At the DFT (r2SCAN) level, a neutral Ta vacancy defect in tantalum tungsten nitride TaW4N5 (P-6m2, hexagonal) (40 atoms per supercell) shows a density of states within about 0.4 eV of the Fermi level of 0.407 states/eV per atom.